DFT results

transition-state theory on rev-vdW-DF2//r2SCAN+rVV10 predicts that (1-ethyl-1,4-cyclohexadiene)(ethylbenzene)ruthenium adsorbed on a full inhibitor layer of butylphosphonic acid (bound by BuPO3H2 + OH* → PC4H10O3* + H2O; 0.7 per nm²) on methyl-functionalized amorphous SiO2 (model of SiOCH) with 2.8 Si-CH3/nm² and 1.4 OH/nm² (10 Pa gas pressure, 1.45 nm² cell) (remark: not checked against measurements; one patch of a glass that a learned potential made; the slab may have a lower form; with estimated vibrations) has a common logarithm of the fraction of sites occupied by the intact molecule at equilibrium at 250 °C, disregarding reactions of -7.9.
transition-state theory on rev-vdW-DF2//r2SCAN+rVV10 gives MoCl5 adsorbed on a full inhibitor layer of CF3COOH (bound by CF3COOH → C2OF3* + O* + ½ H2; 3.9 per nm²), less one molecule per cell, on bare Mo(110) surface (10 Pa gas pressure, 1.54 nm² cell) (remark: not checked against measurements; the inhibitors move aside, over an unknown barrier; with estimated vibrations) a common logarithm of the fraction of sites occupied by the intact molecule at equilibrium at 400 °C, disregarding reactions of -1.7.
transition-state theory on optB88-vdW//r2SCAN+rVV10 predicts that RuO4 adsorbed on a full inhibitor layer of 2,2,6,6-tetramethyl-3,5-heptanedione (enol) (bound by Hthd + NH2* → C11H19O2* + NH3; 1.7 per nm²), less one molecule per cell, on a-Si3N4 slab terminated by NH2 (4.3 nm⁻²) and NH (4.3 nm⁻²) (10 Pa gas pressure, 1.16 nm² cell) (remark: not checked against measurements; one patch of a glass that a learned potential made; the reference layer relaxed to a lower form; the slab has a lower form; with estimated vibrations) has a common logarithm of the fraction of sites occupied by the intact molecule at equilibrium at 250 °C, disregarding reactions of -3.6.
transition-state theory on rev-vdW-DF2//r2SCAN+rVV10 predicts that MoO2Cl2 adsorbed on a full inhibitor layer of acetylacetone (enol) (bound by Hacac → C5H7O2* + ½ H2; 2.7 per nm²), less one molecule per cell, on bare W(110) surface (10 Pa gas pressure, 1.48 nm² cell) (remark: not checked against measurements; its electronic state is in doubt; with estimated vibrations) has a common logarithm of the fraction of sites occupied by the intact molecule at equilibrium at 400 °C, disregarding reactions of 0.0.
transition-state theory on rev-vdW-DF2//r2SCAN+rVV10 gives HfCl4 adsorbed on a full inhibitor layer of ethanol (bound by EtOH + OH* → C2H5O* + H2O; 5.9 per nm²), less one molecule per cell, on amorphous HfO2 surface bearing 6.7 OH groups per nm² (10 Pa gas pressure, 1.19 nm² cell) (remark: not checked against measurements; it binds more strongly between the inhibitors; one patch of a glass that a learned potential made; rates may be too high at low temperature; with estimated vibrations) a common logarithm of the fraction of sites occupied by the intact molecule at equilibrium at 250 °C, disregarding reactions of -8.5.
transition-state theory on optB88-vdW//r2SCAN+rVV10 gives MoO2Cl2 adsorbed on a full inhibitor layer of bis(dimethylamino)dimethylsilane (bound by SiMe2(NMe2)2 + H* → SiC4H12N* + C2H7N; 1.8 per nm²), less one molecule per cell, on amorphous Al2O3 surface bearing 7.2 OH groups per nm² (10 Pa gas pressure, 1.11 nm² cell) (remark: not checked against measurements; one patch of a glass that a learned potential made; the slab has a lower form; with estimated vibrations) a common logarithm of the fraction of sites occupied by the intact molecule at equilibrium at 400 °C, disregarding reactions of -3.4.
transition-state theory on optB88-vdW//r2SCAN+rVV10 gives (1-ethyl-1,4-cyclohexadiene)(ethylbenzene)ruthenium adsorbed on a full inhibitor layer of bis(dimethylamino)dimethylsilane (bound by SiMe2(NMe2)2 → SiC6H17N2* + ½ H2; 1.9 per nm²), less one molecule per cell, on bare Ru(0001) surface (10 Pa gas pressure, 1.57 nm² cell) (remark: not checked against measurements; with estimated vibrations) a common logarithm of the fraction of sites occupied by the intact molecule at equilibrium at 250 °C, disregarding reactions of -0.3.
transition-state theory on optB88-vdW//r2SCAN+rVV10 predicts that tetrakis(dimethylamido)hafnium adsorbed on a full inhibitor layer of butylphosphonic acid (bound by BuPO3H2 + OH* → PC4H10O3* + H2O; 4.7 per nm²), less one molecule per cell, on amorphous Ta2O5 surface bearing 4.7 OH groups per nm² (10 Pa gas pressure, 1.27 nm² cell) (remark: not checked against measurements; one patch of a glass that a learned potential made; the reference layer relaxed to a lower form; the slab has a lower form; with estimated vibrations) has a common logarithm of the fraction of sites occupied by the intact molecule at equilibrium at 250 °C, disregarding reactions of -4.6.
transition-state theory on r2SCAN+rVV10 predicts that bis(ethylcyclopentadienyl)ruthenium adsorbed on a full inhibitor layer of 2,2,6,6-tetramethyl-3,5-heptanedione (enol) (bound by Hthd → C11H19O2* + ½ H2; 1.3 per nm²) on bare Cu(111) surface (10 Pa gas pressure, 1.48 nm² cell) (remark: not checked against measurements; the inhibitors move aside, over an unknown barrier; with estimated vibrations) has a common logarithm of the fraction of sites occupied by the intact molecule at equilibrium at 250 °C, disregarding reactions of -7.9.
transition-state theory on optB88-vdW//r2SCAN+rVV10 predicts that bis(acetylacetonato)dioxomolybdenum adsorbed on bare C54-TiSi2(001) (1.57 nm² cell, gas at 10 Pa) (remark: not checked against measurements; includes a rearrangement of the surface; the slab has a lower form) has a common logarithm of the fraction of sites occupied by the intact molecule at equilibrium at 250 °C, disregarding reactions of 0.0.
transition-state theory on rev-vdW-DF2//r2SCAN+rVV10 gives MoCl5 adsorbed on a full inhibitor layer of aniline (bound by aniline + OH* → C6H6N* + H2O; 2.7 per nm²) on amorphous MoO3 with 4.1 OH per nm² (a model of molybdenum's native oxide) (1.46 nm² cell, gas at 10 Pa) (remark: not checked against measurements; one patch of a glass that a learned potential made; with estimated vibrations) a common logarithm of the fraction of sites occupied by the intact molecule at equilibrium at 400 °C, disregarding reactions of -6.6.
transition-state theory on optB88-vdW//r2SCAN+rVV10 gives bis(ethylbenzene)molybdenum adsorbed on a full inhibitor layer of butylphosphonic acid (bound by BuPO3H2 → PC4H10O3* + ½ H2; 5.6 per nm²), less one molecule per cell, on clean TiN(100) (10 Pa gas pressure, 1.78 nm² cell) (remark: not checked against measurements; its electronic state is in doubt; with estimated vibrations) a common logarithm of the fraction of sites occupied by the intact molecule at equilibrium at 250 °C, disregarding reactions of -7.9.